Calculated properties

[HISS] vacancy on the C site near the Al2O3-on-4H-SiC(0001) interface, 5.9 Å inside 4H-SiC from interface 2, where its C face (000-1) meets Al2O3, site bonded to 4 Si (remark: one site in one model; shallow levels aren't counted): favoured charge state with the Fermi energy at the 4H-SiC VBM = 2 e, stable charge state at the CBM of 4H-SiC = -2 e